First-principles data

[GGA-PBEsol] KFe2Sb2 (I4/mmm), keeping the KFe2As2 lattice: average nearest-neighbor distance = 2.615 Å, Sb-site bond length averaged over the 4 nearest neighbours = 2.474 Å
[GGA-PBEsol] In5GaAsP2Sb3 (Pm), applied [010]–[001] shear of +1.8%: average nearest-neighbor distance = 2.604 Å, shortest center-to-vertex distance in the As coordination polyhedron = 2.632 Å, longest As–neighbour distance in the first coordination sphere = 2.665 Å
[GGA-PBEsol] NiSiN2 (P3m1), applied [11-20]–[0001] shear of +1.5%: average nearest-neighbor distance = 1.778 Å, shortest center-to-vertex distance in the Si coordination polyhedron = 1.734 Å, longest Si–neighbour distance in the first coordination sphere = 1.784 Å
[rev-vdW-DF2] ordered Sn0.5Ge0.5Se0.5Te0.5 (Pm), uniaxial [010] strain of +1.6%, laterally clamped: average nearest-neighbor distance = 2.733 Å, shortest center-to-vertex distance in the Te coordination polyhedron = 2.751 Å, longest Te–neighbour distance in the first coordination sphere = 3.533 Å
[GGA-PBE] ordered In0.5Al1.5BN3 (P3m1), keeping the GaAl3B2N6 lattice: average nearest-neighbor distance = 1.715 Å, In-site bond length averaged over the 4 nearest neighbours = 2.038 Å
[GGA-PBEsol] MgY2S4 (Fd-3m), keeping the MgSc2S4 lattice: average nearest-neighbor distance = 2.419 Å, Y-site bond length averaged over the 6 nearest neighbours = 2.618 Å
[GGA-PBEsol] GaP (Pa-3), keeping the GaAs lattice: average nearest-neighbor distance = 2.358 Å, P-site bond length averaged over the 4 nearest neighbours = 2.471 Å
[LDA] Hf2IrAgSn2 (R3m), +1.6% uniaxial strain along [1-100], other dimensions held: average nearest-neighbor distance = 2.681 Å, shortest center-to-vertex distance in the Sn coordination polyhedron = 2.704 Å, longest Sn–neighbour distance in the first coordination sphere = 3.159 Å
[GGA-PBEsol] Al3AsSb2 (P3m1), applied [0001]–[1-100] shear of +4.5%: average nearest-neighbor distance = 2.556 Å, shortest center-to-vertex distance in the As coordination polyhedron = 2.469 Å, longest As–neighbour distance in the first coordination sphere = 2.563 Å
[GGA-PBEsol] L12 ScIr3, keeping the ScPt3 lattice: average nearest-neighbor distance = 2.791 Å, Ir-site bond length averaged over the 12 nearest neighbours = 2.791 Å
[GGA-PBEsol] ordered Cd0.5Zn0.5S (P3m1), keeping the CdZnSe2 lattice: average nearest-neighbor distance = 2.482 Å, S-site bond length averaged over the 4 nearest neighbours = 2.542 Å
[LDA] Co3Ni2Si10 (C2/m), applied [100]–[010] shear of +2.25%: average nearest-neighbor distance = 2.273 Å, shortest center-to-vertex distance in the Ni coordination polyhedron = 2.286 Å, longest Ni–neighbour distance in the first coordination sphere = 2.321 Å
[PBE+D3(BJ)] ZrSnTe4 (P3m1), biaxially strained by +1.6% in the (0001) plane, cell otherwise fixed: average nearest-neighbor distance = 2.936 Å, shortest center-to-vertex distance in the Te coordination polyhedron = 2.920 Å, longest Te–neighbour distance in the first coordination sphere = 2.958 Å
[GGA-PBEsol] Si7C (P-43m), applied [110]–[001] shear of +5.4%: average nearest-neighbor distance = 2.111 Å, shortest center-to-vertex distance in the C coordination polyhedron = 1.979 Å, longest C–neighbour distance in the first coordination sphere = 2.025 Å
[GGA-PBE] NbSiC2 (P3m1), biaxially strained by +1.6% in the (0001) plane, cell otherwise fixed: average nearest-neighbor distance = 1.988 Å, shortest center-to-vertex distance in the C coordination polyhedron = 1.909 Å, longest C–neighbour distance in the first coordination sphere = 2.176 Å
[GGA-PBE] FePtB2 (Amm2), keeping the FeNiB2 lattice: average nearest-neighbor distance = 1.928 Å, Pt-site bond length averaged over the 7 nearest neighbours = 2.165 Å